DFT results

Crystal; System; Functional; Remark; Average ECN of Si; Mean Si bond distance [Å]; Mean Bader charge qB of silicon [e]; Average change in host bond vectors far from the dopant sites [Å]
T-phase (P42/nmc) Hf0.5Zr0.5O2 (101) film with 6 layers of metal ions and vacuum on both sides; indexed on a 3.6 × 3.6 × 5.2 Å cell, Hf and Zr in alternate planes, bare, doped with 1 Si for Hf per 45 Å² cell, dopants in the second cation layer; r²SCAN+rVV10; not checked against measurements; 4.0; 1.679; 3.21; 0.04